{"compound": "tetragonal CaLaCo4Ge4 (101)", "space_group": "P4/mmm", "system": "slab thickness = 11.1 Å", "method": "r²SCAN", "surface energy [J m-2]": 1.54}
{"compound": "defect wurtzite HC2N3 (110)", "system": "slab thickness = 3.9 Å", "method": "r2SCAN+D3(BJ)-ATM", "surface energy [J m-2]": 0.43}